First-principles data

1. elemental silicon-I, Si self-interstitial, charge +1, spin 1/2, about C3v symmetry, nucleus: Si with 4 Si at 2.35 to 2.36 Å, 5.68 Å from the atom with the most spin, mean of 3 alike: r2SCAN on HSE06 geometries (remark: this charge is never the stable one) net spin on the atom (in its Voronoi cell) 0.003 electrons
2. 3C-carborundum (F-43m), Si self-interstitial, 3C polytype, charge +1, spin 1/2, about Cs symmetry, nucleus: Si with 4 C at 1.85 to 1.97 Å and 1 Si at 2.48 Å, 2.48 Å from the atom with the most spin, mean of 2 alike: DD-PBE0 on HSE06 geometries (remark: this charge is never the stable one; the state is in doubt) net spin on the atom (in its Voronoi cell) 0.039 electrons